Simulation summary

1. α-cristobalite SiO2(101) surface with 4.9 single silanol groups per nm², band of the antisymmetric deformation of CH3 bonded to N (8 modes per cell) at the reacting site after the step O-SiMe3* + ZrCp(NMe2)3 → O-Zr(C5H5)(NMe2)2* + SiMe3(NMe2) (earlier: SiMe3(NMe2) binds at O-H and loses NMe2 as HNMe2), cell area 1.6 nm²: rev-vdW-DF2 (remark: such values missed their lab check in r2SCAN+rVV10; the product may have lower forms) intensity-weighted average harmonic wavenumber 1440 cm-1